formula	space group	case	method	remark	result	lab value
ordered Sc<sub>0.5</sub>Ga<sub>0.5</sub>N	#166	-	PBE+D2	-	orientationally averaged electronic relative permittivity ε<sub>r</sub>,∞ 9.043	-
BeCd<sub>3</sub>S<sub>2</sub>Se<sub>2</sub>	#35	-	DFT-PBEsol	doubtful	orientationally averaged electronic relative permittivity ε<sub>r</sub>,∞ 6.776; zero-frequency electronic refractive index (directional average) 2.603	-
ordered AlP<sub>0.25</sub>As<sub>0.75</sub>	#25	+3% biaxial strain in the (001) plane, other dimensions held	DFT-PBEsol	doubtful	orientationally averaged electronic relative permittivity ε<sub>r</sub>,∞ 9.638; zero-frequency electronic refractive index (directional average) 3.105	-
wurtzite beryllium oxide	-	+1.6% uniaxial strain along [0001], other dimensions held	DFT-PBE	-	orientationally averaged electronic relative permittivity ε<sub>r</sub>,∞ 3.102	unstrained BeO (P63mc): electronic permittivity = 2.95 (square of refractive index)
InAl<sub>5</sub>Sb<sub>6</sub>	#157	-2% biaxial strain in the (0001) plane	DFT (LDA)	doubtful	orientationally averaged electronic relative permittivity ε<sub>r</sub>,∞ 12.02; zero-frequency electronic refractive index (directional average) 3.466	-
layered lithium cobalt oxide	-	+2% biaxial strain in the (0001) plane	DFT-PBE	doubtful	orientationally averaged electronic relative permittivity ε<sub>r</sub>,∞ 8.855; zero-frequency electronic refractive index (directional average) 2.976	-
Zr<sub>3</sub>Ge<sub>3</sub>N<sub>8</sub>	#44	-	DFT-PBEsol	doubtful	orientationally averaged electronic relative permittivity ε<sub>r</sub>,∞ 9.446; zero-frequency electronic refractive index (directional average) 3.073	-
elpasolite Cs2LiLaCl6	Fm-3m	-	DFT (LDA)	-	orientationally averaged electronic relative permittivity ε<sub>r</sub>,∞ 3.058; zero-frequency electronic refractive index (directional average) 1.749; birefringence Δn (n<sub>e</sub> − n<sub>o</sub>) 0.000	-